Calculated properties

Within DFT-HSE06, S on N's site in beta-Si3N4 [P63/m] (charge -2, spin 1/2, on the N site with 3 Si at a mean 1.74 Å, about C1 symmetry, nucleus: Si with 4 N at 1.71 to 1.75 Å, 3.04 Å from the atom with the most spin) (remark: this charge is never the stable one) is found to have a net spin on the atom (in its Voronoi cell) of 0.018 electrons, a net s spin on the atom (in its PAW sphere) of 0.007 electrons, a net p spin on the atom (in its PAW sphere) of 0.008 electrons and a net d spin on the atom (in its PAW sphere) of 0.002 electrons.
Within PBEsol on HSE06 geometries, the nitrogen interstitial in monoclinic HfO$_2$ (charge 0, spin 1/2, about C1 symmetry, nucleus: Hf with 7 O at 2.09 to 2.29 Å and 1 N at 2.19 Å, 2.19 Å from the atom with the most spin) is found to have a net spin on the atom (in its Voronoi cell) of 0.000 electrons.